MgCdZnO3 (Cm) by GGA-PBEsol => bulk modulus 120 GPa
C<sub>2</sub>InMgMn<sub>6</sub> (No. 225) by PET-OMat-S (machine-learned potential) => bulk modulus 114 GPa